r2SCAN+SOC run on C₇H₆N₄S₃ [P2₁] finished: SOC-induced valence-band spin splitting = 1 meV, energy separation of the spin-split conduction bands = 1 meV